Simulation summary

Compound & Symmetry & Case & Theory & Remark & Result \\
\hline
WTaSi2C4 & No. 156 & - & r2SCAN & - & ρ_calc 8.214 g/cc; mean nearest-neighbour (NN) spacing 1.943 Å; cell parameter a 3.150 Å; unit-cell parameter c 11.03 Å; average of the 4 shortest interatomic distances from the Ta site 2.055 Å \\
ordered Ba1.5Sr0.5N2I & No. 1 & - & LDA & - & theoretical band gap 0.00 eV \\
Sr2BaSb2 & No. 164 & - & PBEsol & doubtful: two programs disagree under PBEsol & orientationally averaged effective hole mass (harmonic average) 0.371 m_0; elastic modulus C33 15.12 GPa \\
Ti3C & R-3c & - & PBEsol & - & enthalpy of formation -0.47 eV per atom \\
Cs3K2AgSb2 & R-3m & - & TPSSh & - & mean atomic volume 42.8 Å³ per atom \\
GaRh2Mn & No. 225 & -0.75% uniaxial deformation along [001] & HSE06 & - & theoretical band gap 0.00 eV \\
SnAgLu2 & No. 225 & - & r2SCAN & - & enthalpy of formation -0.47 eV per atom \\
ordered ZnSe0.5Te0.5 & No. 160 & - & PET-OMAD-S (machine-learned potential) & - & enthalpy of formation -0.51 eV per atom \\
ordered Ba2Sn0.5Si0.5S4 & No. 6 & - & PET-OMat-S (machine-learned potential) & doubtful: the cell and its end members may not have kept one structure & ΔE_mix vs. P21/m Ba2SiS4 and P21/m Ba2SnS4 7.329 meV per atom \\
CdY2La & No. 123 & - & r²SCAN+D3(BJ)-ATM & - & N(E) within ~0.2 eV of EF 1.275 states/eV per atom; average vF 2.679 10⁵ m/s \\
MgLaAuGa & F-43m & - & r2SCAN & - & enthalpy of formation -0.63 eV per atom \\
BaPbTi2O6 & Pmm2 & - & r2SCAN & - & mean atomic volume 13.0 Å³ per atom \\
BaSbAs & No. 38 & - & PET-MAD-S 1.6 (machine-learned potential) & - & minimum optical phonon frequency ω_min at the Γ point (imaginary modes negative) 48.31 cm-1 \\
TaSe2 & No. 166 & +1% biaxial strain parallel to (0001) & r²SCAN+D3(BJ) & - & minimum optical phonon frequency ω_min at the Γ point (imaginary modes negative) 150.2 cm-1 \\
Sr2PtH4 & I4/mmm & - & mBEEF & - & mean atomic volume 15.3 Å³ per atom \\
L10 PdNi & - & - & r²SCAN+rVV10 & - & mean atomic volume 12.8 Å³ per atom \\
Ge2Si & P3m1 & - & MS0 & - & enthalpy of formation 0.03 eV per atom \\
AlCuRu & No. 129 & - & optB86b-vdW+SOC & - & N(E) within ~0.2 eV of EF 0.732 states/eV per atom \\
RuPdCaSiGe & No. 20 & - & SCAN & - & enthalpy of formation -0.77 eV per atom \\
Ca2Sr3BaS6 & No. 8 & - & r2SCAN & doubtful & conduction-band effective mass 0.43 m_0 \\
Ir2RuSi2 & No. 164 & - & r2SCAN & - & ρ(300 K) 11.6 uOhm cm \\
ZnCaBaAs2 & No. 36 & - & r2SCAN & - & ρ_calc 4.881 g/cc; mean nearest-neighbour (NN) spacing 2.797 Å; cell parameter a 4.346 Å; cell parameter along the b axis 17.29 Å; unit-cell parameter c 7.110 Å; average distance from the As site to the atoms in its nearest-neighbour shell 2.917 Å \\
AgYSe2 & No. 164 & - & r²SCAN+D3(BJ)-ATM & - & minimum optical phonon frequency ω_min at the Γ point (imaginary modes negative) 45.43 cm-1; one-third of the trace of the high-frequency dielectric tensor 8.602; directionally averaged long-wavelength refractive index 2.933 \\
ZnRh4Ge2 & No. 123 & - & r2SCAN & - & mean atomic volume 14.3 Å³ per atom \\